Crystal	Space group	Theory	Distance to the convex hull [meV/atom]	Cohesive energy E_c [eV atom⁻¹]	Density [g/cm^3]	Formation energy E_f calculated with spin–orbit coupling (SOC) [eV atom⁻¹]
NaLi6TaO6	R-3m	r2SCAN	19	4.89	4.16	-2.352